Simulation summary

## wurtzite GaN (P63mc), interstitial Au, charge +2, spin 1/2, about Cs symmetry, nucleus: Au with 2 N at 1.90 to 2.08 Å and 2 Ga at 2.33 to 2.42 Å, part of the defect, 1.9 Å from the atom with the most spin
r2SCAN on HSE06 geometries results
remark: transition-metal guests' couplings missed their lab check; the orbital term is left out, and may be large
isotropic ¹⁹⁷Au hyperfine coupling a: -65.0 MHz
axial ¹⁹⁷Au hyperfine coupling b (A∥ = a + 2b): -5.43 MHz

## C (Fd-3m), Au on C's site, charge -2, spin 1/2, about Cs symmetry, nucleus: Au with 7 C at 1.91 to 2.53 Å, part of the defect, 1.92 Å from the atom with the most spin
r2SCAN on HSE06 geometries results
remark: transition-metal guests' couplings missed their lab check; the orbital term is left out, and may be large
isotropic ¹⁹⁷Au hyperfine coupling a: -49.8 MHz
axial ¹⁹⁷Au hyperfine coupling b (A∥ = a + 2b): 36.3 MHz

## Si, Au substitutional paired with interstitial Fe, charge -1, spin 2, about Cs symmetry, nucleus: Au with 4 Si at 2.32 to 2.44 Å and 1 Fe at 2.53 Å, part of the defect, 2.53 Å from the atom with the most spin
DD-PBE0 on HSE06 geometries results
remark: transition-metal guests' couplings missed their lab check; the ground state is unsure
isotropic ¹⁹⁷Au hyperfine coupling a: 1.80 MHz
axial ¹⁹⁷Au hyperfine coupling b (A∥ = a + 2b): 1.88 MHz

## Ge, Au substitutional, at the measured lattice, charge -2, spin 1/2, about Cs symmetry, nucleus: Au with 4 Ge at 2.42 to 2.45 Å, part of the defect, 2.45 Å from the atom with the most spin
DD-PBE0 on HSE06 geometries results
remark: transition-metal guests' couplings missed their lab check; sensitive to the k-mesh; rough, as it's sensitive to the k-mesh; the orbital term is left out, and may be large
isotropic ¹⁹⁷Au hyperfine coupling a: -12.0 MHz
axial ¹⁹⁷Au hyperfine coupling b (A∥ = a + 2b): 12.7 MHz